DFT results

When OH⁻-induced rupture of the Ge–Ge bond in the model germanium cluster GeH(GeH₃)₂-GeH₃ in water with N(CH₃)₄⁺ present (3 more waters included explicitly, 1 mol dm⁻³ etchant with its components already associated, proceeds directly with no adduct) is calculated with ωB97M-V/SMD//B3LYP-D4 (remark: this method missed its lab check; ωB97M-V's barriers for Ge and SiGe are far above those from measured etch rates), the gas-phase electronic component of the free-energy barrier at 25 °C is 0.2 kJ/mol, the ΔΔG‡_solv (continuum model, 25 °C) is 54.3 kJ/mol, the contribution of the zero-point energy change to the free energy of activation at 25 °C is -6.2 kJ/mol, the thermal enthalpy component of the free energy barrier at 25 °C is 0.7 kJ/mol and the −TΔS contribution to ΔG‡ at 25 °C is 54.8 kJ/mol.
When an unsupported 5-cation-layer Hf₀.₅Zr₀.₅O₂ (111) slab cleaved from the monoclinic P21/c phase (alternating Hf/Zr layers, 1 × (3 O → 2 N) substitution per face per 49 Å² cell) is calculated with LDA on r²SCAN+rVV10 geometries (remark: not checked against measurements), the abs(E_vac(top face) − E_vac(bottom face)) is 0.04 eV.
We ran HISS on the vacancy-Li pair (VO–LiGa) in β-Ga₂O₃ (No. 12) (4 O around the Ga site (mean 1.84 Å) and 3 Ga around the O site (mean 1.91 Å), M = 1 μ_B for charge +1, 0 μ_B for charge 0) (remark: such values missed their lab check) and found that its vertical transition energy for radiative electron capture, initial charge state +1 is 2.29 eV and its vertical electron photoionization energy of the defect in charge state 0 is 5.18 eV.
When Mn substituting for Al at the coincidence interface of NiAl(110) with Si-terminated 3C-SiC(111) (one solute atom per 1.16 nm², matched at 10:14 surface cells, rotated by 10.9°, SiC strained by 1.4% and -0.6%) is calculated with r2SCAN (remark: not checked against measurements; an idealized interface, with no sites tried inside the SiC), the solute segregation energy to the energetically preferred site from a substitutional site in bulk NiAl (negative if bound) is -0.25 eV.